Compound; Space group; System; Functional; Remark; Result
zircon (ZrSiO4); -; oxygen vacancy (V_O), charge -1, spin 1/2, about Cs symmetry, nucleus: Zr with 7 O at 2.11 to 2.29 Å, 3.56 Å from the atom with the most spin; r2SCAN on HSE06 geometries; not checked against measurements; ⁹¹Zr quadrupole coupling constant CQ -36.5 MHz
HfZrO4; Pc; vacancy of O, polar orthorhombic phase, Hf and Zr in alternate (001) planes, charge -1, spin 1/2, on the O site with 2 Hf and 2 Zr at a mean 2.19 Å, about C1 symmetry, nucleus: Zr with 6 O at 2.10 to 2.42 Å, with the most spin; DD-PBE0 on HSE06 geometries; "not checked against measurements; the sign means little, as η is near 1"; ⁹¹Zr quadrupole coupling constant CQ -17.0 MHz
monoclinic ZrO2; P21/c; interstitial Zr, charge -1, spin 1/2, about C1 symmetry, nucleus: Zr with 7 O at 2.10 to 2.36 Å and 1 Zr at 2.63 Å, 5.11 Å from the atom with the most spin; HSE06; not checked against measurements; "⁹¹Zr quadrupole coupling constant CQ 43.6 MHz; quadrupole asymmetry parameter 0.27"